Simulation summary

| Crystal | System | Functional | Remark | Result |
|---|---|---|---|---|
| W(110) (clean surface) | reaction MoCl5 → MoCl4* + Cl* at a full inhibitor layer of pinacolborane (bound by HBpin → BC6H12O2* + ½ H2; 2.7 per nm²), in-plane cell area 1.48 nm² | optB88-vdW//r2SCAN+rVV10 | not checked against measurements; from a constrained structure, not a true saddle; the inhibitors move aside, over an unknown barrier; the top may be a constrained point on the way into the layer | transition-state energy relative to the separated reactants -0.77 eV; change in transition-state energy due to the inhibitor (inhibited − uninhibited, most favorable site on each) 5.23 eV |
| Cu(111) (clean surface) | reaction Ru(EtCp)2 → C14H17Ru* + H* (by C-H scission; Ru(EtCp)2 = bis(ethylcyclopentadienyl)ruthenium) at a full inhibitor layer of 1,3-diisopropylimidazol-2-ylidene (bound by IiPr → IiPr*; 1.3 per nm²), in-plane cell area 1.48 nm² | optB88-vdW//r2SCAN+rVV10 | not checked against measurements | transition-state energy relative to the separated reactants 1.43 eV; E$_{a}$ from the adsorbed state 2.42 eV; change in transition-state energy due to the inhibitor (inhibited − uninhibited, most favorable site on each) 1.25 eV; final-state energy with products adsorbed, relative to reactants at infinite separation 0.78 eV |
| Ru(0001) (clean surface) | reaction Hf(NMe2)4 → Hf(NMe2)3* + NMe2* (Hf(NMe2)4 = tetrakis(dimethylamido)hafnium) at a full inhibitor layer of 1-hexene (bound by BuCHCH2 → C6H11* + ½ H2; 4.4 per nm²), in-plane cell area 1.57 nm² | optB88-vdW//r2SCAN+rVV10 | not checked against measurements; from a constrained structure, not a true saddle | transition-state energy relative to the separated reactants 3.57 eV; E$_{a}$ from the adsorbed state 4.53 eV; change in transition-state energy due to the inhibitor (inhibited − uninhibited, most favorable site on each) 6.14 eV |
| amorphous HfO$_{2}$ with 6.7 OH/nm² | reaction O-H* + HfCl4 → O-HfCl3* + HCl at a full inhibitor layer of 1,2-ethanedithiol (bound by ethanedithiol + OH* → C2H5S2* + H2O; 3.3 per nm²), less one molecule per cell,, in-plane cell area 1.19 nm² | ωB97M-V//r2SCAN+rVV10 | not checked against measurements; an unconfirmed saddle; one patch of a glass that a learned potential made | transition-state energy relative to the separated reactants -0.41 eV; E$_{a}$ from the adsorbed state 1.13 eV; change in transition-state energy due to the inhibitor (inhibited − uninhibited, most favorable site on each) 1.19 eV |
| clean (100)-oriented TiN surface | reaction [C8H17S]* + Mo(CO)6 → [C8H17S]Mo(CO)5* + CO at a full inhibitor layer of 1-octanethiol (bound by OctSH → C8H17S* + ½ H2; 5.6 per nm²), in-plane cell area 1.78 nm² | optB88-vdW//r2SCAN+rVV10 | not checked against measurements; from a constrained structure, not a true saddle | transition-state energy relative to the separated reactants 9.40 eV; E$_{a}$ from the adsorbed state 9.82 eV |